First-principles data

amorphous Ga-Zn oxide (Ga:Zn = 1:2), Ga atom (bonded to 4 O; 3.00 Å from the defect) at an O vacancy with one H 3.8 Å away (charge -1; as H on metal; the missing O was bonded to 2 Ga and 1 Zn; the metals nearest to the vacant site are Zn at 1.7 Å, Ga at 1.8 Å, Zn at 2.1 Å, Zn at 2.4 Å and Zn at 2.8 Å) / r2SCAN (remark: not checked against measurements; a learned potential made the glass; metals trap two of the electrons, and in HSE06 such forms are almost never as stable as charge +1; without the cell's charged background, about 0.2 eV higher per unit of positive charge; with the core hole its sign may differ) / initial-state Ga 1s binding energy relative to the average for gallium in the defect-free film -0.07 eV / defect-induced initial-state shift in the Ga 1s binding energy of the same atom -0.03 eV
amorphous ternary oxide containing indium and gallium in a mole ratio of 1 to 5, Ga atom (bonded to 4 O; 3.68 Å from the defect) at an O vacancy holding two H (charge 0; as two H on metals; the missing O was bonded to 3 Ga; nearest metals Ga at 1.9 Å, Ga at 1.9 Å, Ga at 2.1 Å, Ga at 3.1 Å and Ga at 3.6 Å) / r2SCAN (remark: not checked against measurements; a learned potential made the glass; with the core hole its sign may differ) / initial-state Ga 1s binding energy relative to the average for gallium in the defect-free film -0.26 eV / defect-induced initial-state shift in the Ga 1s binding energy of the same atom -0.01 eV
amorphous In-Ga oxide (In:Ga = 1:1), Ga atom (bonded to 5 O; 2.73 Å from the defect) at interstitial H (charge -1; as H on metal; nearest metals In at 1.7 Å, Ga at 2.7 Å, In at 2.8 Å, Ga at 2.8 Å and Ga at 3.4 Å) / r2SCAN (remark: not checked against measurements; a learned potential made the glass; usually not the lowest form at this charge; without the cell's charged background, about 0.2 eV higher per unit of positive charge; with the core hole its sign may differ) / initial-state Ga 1s binding energy relative to the average for gallium in the defect-free film -0.02 eV / defect-induced initial-state shift in the Ga 1s binding energy of the same atom 0.20 eV
amorphous In-Ga-Zn-O (In:Ga:Zn = 3:2:1), Ga atom (bonded to 4 O; 3.04 Å from the defect) at an O vacancy holding one H (charge +1; as H on metal; the missing O was bonded to 1 In and 2 Ga; nearest metals Ga at 1.7 Å, Ga at 2.1 Å, In at 2.5 Å, Ga at 3.0 Å and Zn at 3.6 Å) / r2SCAN (remark: not checked against measurements; a learned potential made the glass; without the cell's charged background, about 0.2 eV higher per unit of positive charge; with the core hole its sign may differ) / initial-state Ga 1s binding energy relative to the average for gallium in the defect-free film 0.10 eV / defect-induced initial-state shift in the Ga 1s binding energy of the same atom 0.14 eV